formula  symmetry  system  method  result
ordered In₀.₅Ga₀.₅S  P4/mmm  -  PBEsol  C33 137.3 GPa; C44 22.22 GPa
LiYS₂  R3̄m  on the lattice of LiScS2  PBEsol  C33 126.5 GPa; C44 44.39 GPa; polycrystalline Poisson's ratio ν (Hill average) 0.270; longitudinal wave velocity of the polycrystalline aggregate 6.282 km s⁻¹; transverse acoustic velocity vT in polycrystalline form 3.527 km s⁻¹; elastic-constant Debye temperature TD 451.9 K